First-principles data

Within RPBE, the (0001) face of sapphire (Al2O3) (slab: large) is found to have a DFT-RPBE OH adsorption energy of 0.95 eV.